Crystal, Space group, System, Functional, Remark, Electron-wind coefficient K = Z*_wind ρ for current along the jump (negative for a push along the electron flow) [μΩ-cm]
Cu, Fm-3m, "jump of one solute Sb atom into a neighboring Cu vacancy, 2.53 Å jump with fractional vector 0, 0.5, 0.5", LAK + a wind-force scattering model, the same calculation in r2SCAN missed its lab check, -386